Calculated properties

crystal; symmetry; case; method; remark; me* [m_0]
Zn3SSe2; Cmc21; -; r²SCAN; -; 0.15
YLuSi₂O₇; C2, no. 5; -1.5% isotropic strain within the (001) plane; PBE; -; 0.48
ZrSSe; -; two-dimensional crystal; vdW-DF-C09; -; 0.40
RbCsPtI₆; F4̄3m, no. 216; -; PBEsol; -; 0.30
ordered Sn₀.₂₅Ge₀.₇₅Te; Cm, no. 8; -0.5% isotropic strain within the (001) plane; MS2; -; 0.27
ordered Hg₀.₅Zn₀.₅S; P6₃mc, no. 186; -; r²SCAN; -; 0.10
Cs₂AgCrCl₆; P3̄m1, no. 164; -; PBE; doubtful; 2.48
ordered Mg₀.₃₇₅Zn₀.₆₂₅O; Pm, no. 6; -1% strain applied along the [001] axis; PW91; -; 0.24
LaBiAl₂O₆; R32, no. 155; pressure: 7.5 GPa; PBEsol; -; 0.30
InSc3N4; C2/m; -; PBEsol; -; 0.48
Mg₅ZnO₆; C2/m, no. 12; +1% isotropic strain within the (001) plane; AM05; -; 0.31
AlB₃N₄; Pmm2, no. 25; -; rev-vdW-DF2; -; 1.06
ordered SrHf₀.₅Ti₀.₅O₃; Pmm2, no. 25; -3% isotropic strain within the (001) plane; PBEsol; -; 0.79
ordered ZnS₀.₇₅Se₀.₂₅; P3m1, no. 156; -; GLLB-SC; -; 0.19
NaLi2F3; Immm; -; PW91; -; 0.72
CaZrO₃; Cm, no. 8; -2.4% isotropic strain within the (010) plane; PBEsol; -; 1.24
Zr₃Si₃N₈; R3, no. 146; -; TPSS; -; 0.94
AlTaO₄; C2/m, no. 12; -0.75% strain applied along the [010] axis; r²SCAN; doubtful; 1.27
Cs₄BiTaCl₁₂; R3̄m, no. 166; biaxially strained by +1% in the (0001) plane, cell otherwise fixed; PW91; doubtful; 5.08
ordered CuIn₀.₇₅Ga₀.₂₅O₂; P2/m, no. 10; pressure: 3 GPa; PBEsol; -; 0.48
ScGe2SbS5; P3m1; -; SCAN; doubtful; 0.84
ordered Hf₀.₇₅Zr₀.₂₅O₂; Amm2, no. 38; -0.8% strain applied along the [100] axis; optB88-vdW; -; 0.97
TaNbV2O10; Pm; +3.38% shear strain between [010] and [100]; PBE; doubtful; 1.78
ordered Ga₀.₂₅Al₀.₇₅N; Pm, no. 6; +1% isotropic strain within the (010) plane; PBE+D4; -; 0.27
Ba2ZrTiO6; Fm-3m; -1.5% uniaxial strain along [111]; TPSS; doubtful: the result may have an error that comes from the set-up or the analysis; 0.60
Li₄NCl; R3̄m, no. 166; -; WC; -; 0.42
orthorhombic ZnSiN₂; Pna2₁, no. 33; -0.5% isotropic strain within the (001) plane; r²SCAN; -; 0.35
Li2SnWO6; P4/m; at 5 GPa; PBEsol; -; 0.43
ordered W₀.₅Mo₀.₅Se₂; P6̄m2, no. 187; biaxially strained by +1.5% in the (0001) plane, cell otherwise fixed; r²SCAN; doubtful; 0.55
Ba₂ScNbO₆; P4/mmm, no. 123; biaxially strained by -3% in the (001) plane, cell otherwise fixed; PBEsol; doubtful; 0.41
PbCd3Se4; Cm; +2.4% biaxial strain in the (100) plane, other dimensions held; LDA; doubtful: the k-points may have missed a band edge, or a crossing of bands; 0.26
ordered Zn₃Ga₀.₅Al₁.₅O₆; Cm, no. 8; +2% isotropic strain within the (001) plane; r²SCAN; -; 0.28